* clean β2(2×4) reconstruction of GaAs(001), reaction Al(CH3)3(g) → Al(CH3)2* + CH3* (dissociative adsorption) at the two atoms of one dimer (bare As and bare As), the dimer is a top one, 2.55 nm² cell: HSE06-D3(BJ)//r²SCAN+rVV10 (remark: not checked against measurements) precursor-state adsorption energy before reaction (negative = bound) -1.35 eV, reaction energy ΔE, separated reactants → product -1.55 eV
* wurtzite-type Al0.75Sc0.25N containing Hf at 6.25% of cation sites and charge-balancing cation vacancies at 2.08% of cation sites, (0001) film at -1% biaxial strain, one quasi-random Al32Sc12Hf3N48 cell: LDA (remark: not checked against measurements) clamped static relative permittivity perpendicular to the c axis 9.75, clamped static relative permittivity along the c axis 15.10
* gas-phase dissociation Zr(vinyl)Cl3 → Zr(vinyl)Cl2 + Cl: CCSD(T)//ωB97X-D3(BJ) (remark: not checked against measurements) BDE at 0 K 4.90 eV
* Si(001)-(2×1):H surface with SB steps of the nonrebonded type, bare only at the reaction site, reaction Cl* + H* → HCl(g) (recombinative desorption) at two neighbouring atoms of a step's edge (Ge-Cl and Ge-H), 4.73 nm² cell: rev-vdW-DF2//r²SCAN+rVV10 (remark: not checked against measurements; a state with two lone dangling bonds may have a lower, spin-polarized form) ΔE_rxn (adsorbed products, before desorption) 1.86 eV
* clean Ru(0001), reaction Ru(dmbd)(CO)3 → C9H9O3Ru* + H* (by C-H scission; Ru(dmbd)(CO)3 = tricarbonyl(2,3-dimethylbutadiene)ruthenium) at a full inhibitor layer of ethanol (bound by EtOH → C2H5O* + ½ H2; 5.7 per nm²), 1.57 nm² cell, gas at 10 Pa: transition-state theory on optB88-vdW//r²SCAN+rVV10 (remark: not checked against measurements; an unconfirmed saddle; assumes that the H is carried off; the inhibitors move aside, over an unknown barrier; with estimated vibrations) log10 of the net rate per site in s⁻¹ at 150 °C, ignoring competing reactions -19.6, log10 of the net rate per site in s⁻¹ at 250 °C, ignoring competing reactions -16.5, log10 of the net rate per site in s⁻¹ at 350 °C, ignoring competing reactions -14.2
* α-cristobalite SiO2(101) surface with 4.9 single silanol groups/nm², reaction O-H* + AlMe2(OiPr) → O-AlMe2* + iPrOH (first ligand exchange), 1.63 nm² cell: r²SCAN+rVV10 E_HOMO − E_vac of the slab after the reaction step with any gaseous product removed -6.50 eV, slab LUMO energy relative to vacuum after the reaction step (any gaseous product removed) -1.65 eV, Δμ⊥ per cell after the step vs. the surface before it (positive outward, any gas product removed) 0.00 e Å
* the gas-phase dissociative electron attachment e⁻ + NiCpF → NiCp⁻ + F: B2GP-PLYP-D3(BJ)//ωB97X-D3(BJ) (remark: not checked against measurements; a ground state's spin is unsure) 0 K thermochemical threshold energy 3.94 eV
* third intermediate in the aqueous cleavage of the Si-O bond of SiF3-OB(OH)3⁻ (a cluster model of borosilicate glass) by HF, 3 further explicit waters, etchant at 1 mol/L, associative path; at this point: adduct: ωB97M-V/SMD//B3LYP-D4 WBI of the Si–O bond to the leaving group 0.43, IAO charge on the central Si atom 2.00 e, leaving O atom charge (IAO) -0.73 e
* one Sb atom on free-standing monolayer 1H-MoTe2 with two Te vacancies, one in each face and as close as they can be: HSE06+rVV10 on r²SCAN+rVV10 geometries (remark: not checked against measurements; leaving the opening costs more; this method shows no barrier at that structure) permeation barrier across the sheet, referenced to the landing site -0.03 eV
* (001)-oriented SrTiO3/BaZrO3 perovskite superlattice, 2 and 2 cation planes in turn, stress-free, space group Pc, pseudocubic axes a ≤ b: PBEsol (remark: not checked against measurements; the cell is polar, so this may be a frozen ferroelectric's response; omits the quantum motion that keeps real SrTiO3 non-polar) ionic polarization P_ion (nominal charges) 19.9 μC/cm2
* amorphous In-Zn-O with In:Zn = 5:1, O atom (bonded to 3 In and 1 Zn at 1.92 to 2.31 Å), defect-free, quenched sample 2: LAK on r²SCAN geometries (remark: such values missed their lab check; a learned potential made the glass) electric quadrupole coupling constant C_Q of the O-17 nucleus -2.21 MHz
* gaseous Nb(SiH3)(CH3)3Cl: ωB97X-D3(BJ) dipole moment μ 1.83 D
* pristine surface of amorphous InGaZnO4, Cl atom (in Cl3Si; bonded to Si; one of 2 alike) of reacted SiCl4 (split into Cl3Si (on O and Zn) and Cl (on Ga)), coverage 0.86 per nm²: PBEsol ΔSCF on r²SCAN+rVV10 geometries (remark: not checked against measurements; one small patch, and a learned potential made the glass; other products may be lower) Cl 2p3/2 core-level shift (CLS) from the line of Cl bound to Si in gas-phase SiCl4 -0.92 eV
* hexagonal boron nitride, interstitial H neighboring a N vacancy defect (H_{i}–Vac_{N}), at the measured lattice, charge -1, spin 1/2, about Cs symmetry, nucleus: N with 3 B at 1.44 to 1.45 Å, 3.28 Å from the atom with the most spin, mean of 2 alike: r²SCAN on HSE06 geometries (remark: in a test radical the isotropic part was over 25% off the all-electron value) isotropic ¹⁴N hfcc 2.57 MHz, dipolar hyperfine coupling T of ¹⁴N (A∥ = A_iso + 2T) 0.46 MHz
* cubic Al (aluminium) [Fm-3m, #225], Ti solute substituting for Al at the edge dislocation with Burgers vector 1/2⟨110⟩, Burgers vector 1/2⟨110⟩, line along ⟨112⟩, glide plane (111), one defect per 9.8 Å of line: r²SCAN on PBEsol geometries (remark: this method missed its lab check; only the best place tried, as it's hardly bound or is repelled) binding energy to the dislocation (positive = attractive) 0.00 eV
* β-Ga2O3 (C2/m) with Mo on 2.5% of the Ga sites (9.5×10²⁰ cm⁻³), periodic array of neutral dopants, site beside 6 O, at the undoped r2SCAN lattice, no spin-orbit coupling: r2SCAN (remark: not checked against measurements) calculated undoped band-gap energy Eg0 2.964 eV